DFT results

KSn2Cl5 (space group I4/mcm) by r2SCAN => volume 28.3 Å³ per atom
rutile PdO₂ by r2SCAN (remark: the magnetic order is undecided) => largest atomic moment 0.05 μB, magnetisation 0.05 T, size of the spin polarisation at Fermi level 29 %, lead of parallel spins over the best other order 0.0 meV per magnetic atom
Zr6CdZn (space group P4/mmm) by PBEsol => magnetic moment 0.00 μB per atom
CsAs₄O₆F (space group P1) by rev-vdW-DF2 => formation energy -1.49 eV per atom
intermetallic CeFe₈Rh₄ (space group I4/mmm) by r2SCAN => largest atomic moment 3.11 μB, magnetisation 1.53 T, size of the spin polarisation at Fermi level 50 %
PtSbAs (space group P213) by r2SCAN => volume 20.4 Å³ per atom
antifluorite Rh₂As by r2SCAN => formation energy -0.53 eV per atom
intermetallic LaAgAu (space group I4mm) by r2SCAN => magnetic moment 0.00 μB per atom
nickel manganese selenide NiMnSe₂ (space group Pmma) by r2SCAN+rVV10 => magnetic moment 0.00 μB per atom
antifluorite Be₂Si by PBE => calculated band gap 0.00 eV
cerium cobalt phosphide CeCo₅P₃ (space group Cmcm) by r2SCAN => volume 12.7 Å³ per atom
nickel zinc boride Ni₂ZnB (space group Cmcm) by r2SCAN => formation energy -0.13 eV per atom